Sc2HfAg (P4/mmm) by r2SCAN → bulk modulus 80 GPa